Simulation summary

The (10-10) surface of wurtzite AlAs (space group P63mc) (10.5 Å film) was studied in revPBE, where its ionization energy equals 5.12 eV. Experimentally, AlAs (F-43m) has an ionisation energy of 6 eV.